{"formula": "methylated silica glass (SiCOH) with three Si atoms per methyl group (simulation cell Si30C10O55H30)", "case": "reaction Si-CH3 + H2O → Si-OH + CH4 of one molecule with one Si-CH3 bond, at one 1.83 Å bond picked for a low product, with the attacked Si bonded to 3 O and 1 C, and the leaving C to 3 H and 1 Si at angles of 109°, 112° and 113° to the bond, before the molecule comes", "xc": "r²SCAN+rVV10", "remark": "the glass is a bond-switching model", "q_Bader(attacked Si) [e]": 3.15, "Bader effective charge of the departing C atom [e]": -0.79}